Computed values

According to r²SCAN+rVV10, the reaction O-H* + SiMe2(NMe2)2 → O-SiMe2(NMe2)* + HNMe2 (SiMe2(NMe2)2 = bis(dimethylamino)dimethylsilane) on wurtzite CoO(0001) with 5.7 bridging OH per nm² (a model of cobalt's native oxide) (1.40 nm² cell) has a d_TS(H–N) of the bond formed in the reaction of 1.05 Å, a d_TS(Si–O) of the bond formed in the reaction of 2.50 Å, an O–H separation at the saddle point for the bond that breaks of 1.78 Å and a lower limit on the imaginary-mode wavenumber at the TS of 136 cm⁻¹.
According to r²SCAN+rVV10, the reaction N-H* + Hf(NEtMe)4 → N-Hf(NEtMe)3* + HNEtMe (Hf(NEtMe)4 = tetrakis(ethylmethylamido)hafnium) on Si(100)-(2×1) with one Si–NH2 and one Si–H per dimer and all Si–NH2 sites along the same edge of the row (1.18 nm² of surface per supercell) (remark: crowded by its periodic images) has a d_TS(H–N) of the bond formed in the reaction of 1.37 Å, a d_TS(Hf–N) of the bond formed in the reaction of 2.37 Å, a N–H separation at the saddle point for the bond that breaks of 1.25 Å, a Hf–N separation at the saddle point for the bond that breaks of 2.24 Å, a lower limit on the imaginary-mode wavenumber at the TS of 1130 cm⁻¹ and a ΔE_ZPE of the transition state with respect to the isolated reactants of -0.03 eV.
According to r²SCAN+rVV10, the reaction N-H* + HfCp(NMe2)3 → N-Hf(C5H5)(NMe2)2* + HNMe2 (HfCp(NMe2)3 = (cyclopentadienyl)tris(dimethylamido)hafnium) on α-cristobalite SiO2(101) with 4.9 NH2 per nm² (1.63 nm² cell) (remark: the slab has a lower form; the surface is metastable, as it has a lower form) has a d_TS(H–N) of the bond formed in the reaction of 1.36 Å, a d_TS(Hf–N) of the bond formed in the reaction of 2.47 Å, a N–H separation at the saddle point for the bond that breaks of 1.25 Å, a Hf–N separation at the saddle point for the bond that breaks of 2.27 Å, a lower limit on the imaginary-mode wavenumber at the TS of 1077 cm⁻¹ and a ΔE_ZPE of the transition state with respect to the isolated reactants of -0.03 eV.
According to r²SCAN+rVV10, the reaction O-H* + Zr(NMe2)4 → O-Zr(NMe2)3* + HNMe2 (Zr(NMe2)4 = tetrakis(dimethylamido)zirconium) on model Ru native oxide: disordered RuO2 overlayer on Ru(0001), 3.8 OH per nm² (1.57 nm² of surface per supercell) (remark: one patch of a glass that a learned potential made) has a d_TS(H–N) of the bond formed in the reaction of 1.40 Å, a d_TS(Zr–O) of the bond formed in the reaction of 2.06 Å, an O–H separation at the saddle point for the bond that breaks of 1.15 Å, a Zr–N separation at the saddle point for the bond that breaks of 2.18 Å, a lower limit on the imaginary-mode wavenumber at the TS of 724 cm⁻¹ and a ΔE_ZPE of the transition state with respect to the isolated reactants of 0.07 eV.